First-principles data

Compound, Case, Method, Remark, Decadic logarithm of the reactive sticking coefficient at 300 °C in the absence of blocking by the layer
reaction Ru(cymene)(tmm)* → Ru(cyclo[C(C(CH3)2)CHCHC(CH3)CHCH])(tmm)* + H* on Ru(0001) precovered with 7.5 NH per nm², "1.59 nm² cell, cymene: p-cymene, tmm: trimethylenemethane", harmonic transition-state theory on RPBE//rev-vdW-DF2, "the layer has a lower arrangement that the search missed; any barrier to entering the layer is left out; may be too fast, as any rise to the separated fragments isn't counted", -34.0
reaction Rh(EtCp)(cod)* → Rh(EtCp)* + cod* on Rh(211) precovered with 7.9 O per nm², "1.78 nm² cell, cod: 1,5-cyclooctadiene", harmonic transition-state theory on RPBE//rev-vdW-DF2, "the layer rearranges into a higher form than its reference, and a lower one may exist; DFT didn't follow the whole path; may be too fast, as any rise to the separated fragments isn't counted", -25.3
CH₃CH₂OH* → CH₃CH₂O* + H* on Cp-precovered Ir(111) (1.9 Cp/nm²), surface cell area 1.61 nm², harmonic transition-state theory on r2SCAN+rVV10//rev-vdW-DF2, the same calculation in rev-vdW-DF2 missed its lab check on clean surfaces' barriers; the layer has a lower arrangement that the search missed; any barrier to entering the layer is left out, -1.8
reaction MoH2(EtCp)2* → MoH(EtCp)2* + H* on Mo(110) precovered with 9.1 H per nm², surface cell area 1.75 nm², harmonic transition-state theory on rev-vdW-DF2, "this method missed its lab check on clean surfaces' barriers; may be too fast, as any rise to the separated fragments isn't counted", 0.0